{"formula": "Mg3Pd2CuIn3", "sg": "P-62m, hexagonal", "xc": "DFT (r2SCAN)", "color coordinate L*": 83, "CIELAB red-green coordinate a*": 4, "color parameter b*": -1, "CIE 1976 a,b chroma": 4}
{"formula": "Sr2CoFeO6", "sg": "I4/mmm", "xc": "r²SCAN+U", "color coordinate L*": 67, "CIELAB red-green coordinate a*": -1, "color parameter b*": 0.00, "CIE 1976 a,b chroma": 1}
{"formula": "Ba2PdZn5", "sg": "Cmcm", "xc": "DFT (r2SCAN)", "color coordinate L*": 85, "CIELAB red-green coordinate a*": -2, "color parameter b*": 6, "CIE 1976 a,b chroma": 6}
{"formula": "LaPt2Sn", "sg": "P63/mmc, hexagonal", "xc": "DFT (r2SCAN)", "color coordinate L*": 67, "CIELAB red-green coordinate a*": 9, "color parameter b*": -2, "CIE 1976 a,b chroma": 9}
{"formula": "RhSnAs", "sg": "P21/c, monoclinic", "xc": "DFT (r2SCAN)", "color coordinate L*": 74, "CIELAB red-green coordinate a*": -2, "color parameter b*": -5, "CIE 1976 a,b chroma": 5}
{"formula": "Sc4Ga2O", "sg": "I4/mmm, tetragonal", "xc": "DFT (r2SCAN)", "color coordinate L*": 75, "CIELAB red-green coordinate a*": 2, "color parameter b*": 3, "CIE 1976 a,b chroma": 4}
{"formula": "Sc4Ge2N", "sg": "I4/mmm, tetragonal", "xc": "DFT (r2SCAN)", "color coordinate L*": 73, "CIELAB red-green coordinate a*": -1, "color parameter b*": 7, "CIE 1976 a,b chroma": 7}
{"formula": "Y2Sc2O", "sg": "P4/mmm, tetragonal", "xc": "DFT (r2SCAN)", "color coordinate L*": 74, "CIELAB red-green coordinate a*": -3, "color parameter b*": 1, "CIE 1976 a,b chroma": 3}
{"formula": "ScWMn4", "sg": "F-43m, cubic", "xc": "DFT (r2SCAN)", "color coordinate L*": 79, "CIELAB red-green coordinate a*": 0.00, "color parameter b*": 2, "CIE 1976 a,b chroma": 2}
{"formula": "BaCaMg2Ga2", "sg": "P-3m1", "xc": "DFT (r2SCAN)", "color coordinate L*": 75, "CIELAB red-green coordinate a*": 5, "color parameter b*": -4, "CIE 1976 a,b chroma": 6}
{"formula": "Hf3PtAl3Ge2", "sg": "P-62m, hexagonal", "xc": "DFT (r2SCAN)", "color coordinate L*": 78, "CIELAB red-green coordinate a*": -3, "color parameter b*": 9, "CIE 1976 a,b chroma": 9}
{"formula": "Lu5Ga3O", "sg": "I4/mcm", "xc": "DFT (r2SCAN)", "color coordinate L*": 80, "CIELAB red-green coordinate a*": -2, "color parameter b*": 11, "CIE 1976 a,b chroma": 12}
{"formula": "Y4SnAsS2", "sg": "Imma, orthorhombic", "xc": "DFT (r2SCAN)", "color coordinate L*": 64, "CIELAB red-green coordinate a*": 1, "color parameter b*": -2, "CIE 1976 a,b chroma": 2}
{"formula": "ScPd6Sb2", "sg": "C2/m", "xc": "DFT (r2SCAN)", "color coordinate L*": 75, "CIELAB red-green coordinate a*": 3, "color parameter b*": 1, "CIE 1976 a,b chroma": 3}
{"formula": "SrCa2B18", "sg": "P4/mmm, tetragonal", "xc": "DFT (r2SCAN)", "color coordinate L*": 62, "CIELAB red-green coordinate a*": -2, "color parameter b*": -6, "CIE 1976 a,b chroma": 6}
{"formula": "Ta4Ir5Zn", "sg": "P4/mmm, tetragonal", "xc": "DFT (r2SCAN)", "color coordinate L*": 76, "CIELAB red-green coordinate a*": -1, "color parameter b*": -4, "CIE 1976 a,b chroma": 4}
{"formula": "Y2Pd6B", "sg": "Fm-3m, cubic", "xc": "DFT (r2SCAN)", "color coordinate L*": 75, "CIELAB red-green coordinate a*": 4, "color parameter b*": -2, "CIE 1976 a,b chroma": 4}
{"formula": "Ti2Cu2Zn", "sg": "I4/mmm, tetragonal", "xc": "DFT (r2SCAN)", "color coordinate L*": 83, "CIELAB red-green coordinate a*": 0.00, "color parameter b*": 4, "CIE 1976 a,b chroma": 4}
{"formula": "Ta5Nb4Al", "sg": "C2/m, monoclinic", "xc": "DFT (r2SCAN)", "color coordinate L*": 81, "CIELAB red-green coordinate a*": 2, "color parameter b*": 9, "CIE 1976 a,b chroma": 9}
{"formula": "Ti2Pt9Sb", "sg": "P4/mmm", "xc": "DFT (r2SCAN)", "color coordinate L*": 82, "CIELAB red-green coordinate a*": -2, "color parameter b*": -3, "CIE 1976 a,b chroma": 3}
{"formula": "ScAg2Au", "sg": "I-4m2, tetragonal", "xc": "DFT (r2SCAN)", "color coordinate L*": 74, "CIELAB red-green coordinate a*": 2, "color parameter b*": 6, "CIE 1976 a,b chroma": 7}
{"formula": "Ni2IrSb6", "sg": "P-31m, trigonal", "xc": "DFT (r2SCAN)", "color coordinate L*": 84, "CIELAB red-green coordinate a*": -2, "color parameter b*": 0.00, "CIE 1976 a,b chroma": 2}
{"formula": "YScIn", "sg": "P63/mmc", "xc": "DFT (r2SCAN)", "color coordinate L*": 74, "CIELAB red-green coordinate a*": 3, "color parameter b*": 4, "CIE 1976 a,b chroma": 5}
{"formula": "LaCu4Au", "sg": "F-43m, cubic", "xc": "DFT (r2SCAN)", "color coordinate L*": 80, "CIELAB red-green coordinate a*": -7, "color parameter b*": 3, "CIE 1976 a,b chroma": 8}
{"formula": "Y6Al2C", "sg": "Fm-3m, cubic", "xc": "DFT (r2SCAN)", "color coordinate L*": 74, "CIELAB red-green coordinate a*": 5, "color parameter b*": -1, "CIE 1976 a,b chroma": 5}
{"formula": "Nb3W4Cr", "sg": "P4/mmm, tetragonal", "xc": "DFT (r2SCAN)", "color coordinate L*": 82, "CIELAB red-green coordinate a*": -1, "color parameter b*": 5, "CIE 1976 a,b chroma": 5}
{"formula": "PtTeS", "sg": "P3m1, trigonal", "xc": "r²SCAN+rVV10", "color coordinate L*": 80, "CIELAB red-green coordinate a*": -1, "color parameter b*": -4, "CIE 1976 a,b chroma": 4}
{"formula": "Ta6NiRh", "sg": "Pm-3", "xc": "DFT (r2SCAN)", "color coordinate L*": 84, "CIELAB red-green coordinate a*": 1, "color parameter b*": -2, "CIE 1976 a,b chroma": 2}
{"formula": "BaMgRh", "sg": "P4/nmm", "xc": "DFT (r2SCAN)", "color coordinate L*": 78, "CIELAB red-green coordinate a*": 3, "color parameter b*": 1, "CIE 1976 a,b chroma": 3}
{"formula": "BaScMgSn2", "sg": "I-4m2, tetragonal", "xc": "DFT (r2SCAN)", "color coordinate L*": 71, "CIELAB red-green coordinate a*": 3, "color parameter b*": -2, "CIE 1976 a,b chroma": 4}
{"formula": "WMoRhPt", "sg": "Pmmm, orthorhombic", "xc": "DFT (r2SCAN)", "color coordinate L*": 83, "CIELAB red-green coordinate a*": -1, "color parameter b*": 1, "CIE 1976 a,b chroma": 1}
{"formula": "TaPd5Al2", "sg": "I4/mmm, tetragonal", "xc": "DFT (r2SCAN)", "color coordinate L*": 81, "CIELAB red-green coordinate a*": -5, "color parameter b*": 2, "CIE 1976 a,b chroma": 6}